First-principles data

## Pca2_1 ZrO<sub>2</sub> (101) slab in vacuum (4 cation layers), polar axis [001], positive face: F⁻ added, negative face: O → F, 1 each per 37 Å²
r²SCAN+rVV10 results
remark: not checked against measurements
mean bond length in cation layer 1 (counted from the polarization's positive face): 2.062 Å
mean bond length in cation layer 2 (counted from the polarization's positive face): 2.153 Å
mean bond length in cation layer 3 (counted from the polarization's positive face): 2.153 Å
mean bond length in cation layer 4 (counted from the polarization's positive face): 2.058 Å

## Ge(110), with one H on each top Ge atom, etch step (*Ge)(*GeH)2GeH + H2O(g) + H2O(g) → (*Ge)(*GeH)GeH(OH) + *GeH2 + H2O(g) (H2O breaking the Ge-Ge chain bond, with a second H2O as the proton's relay), 1.36 nm² cell
transition-state theory on HSE06-D3(BJ)//r²SCAN+rVV10 results
remark: r2SCAN+rVV10 missed its lab check on barriers
log10 of the rate constant of crossing the barrier in s⁻¹ (from the adsorbed state, 25 °C): -24.5
log10 of the rate constant of crossing the barrier in s⁻¹ (from the adsorbed state, 250 °C): -10.4
log10 of the rate constant of crossing the barrier in s⁻¹ (from the adsorbed state, 600 °C): -3.0

## interstitial hydrogen near the interface between amorphous Al<sub>2</sub>O<sub>3</sub> and the underlying amorphous InGa<sub>3</sub>Zn<sub>2</sub>O<sub>8</sub>, depth of 5.5 Å in amorphous InGa<sub>3</sub>Zn<sub>2</sub>O<sub>8</sub> from interface 2, 1 O neighbor(s) in charge state +1, 2 Ga neighbor(s) in charge state -1
HSE06 results
remark: one site in one model
net spin moment (charge state +1): 0.00 μB
length of the H atom's shortest bond, to O (charge state +1): 0.986 Å
intrinsic atomic orbital (IAO) charge of the H atom (charge state +1): 0.36 e

## the gas-phase dissociation TaCl5(NHMe2) → TaCl5 + HNMe2
r²SCAN-D4//ωB97X-D3(BJ) results
remark: not checked against measurements
bond dissociation energy at 0 K: 1.27 eV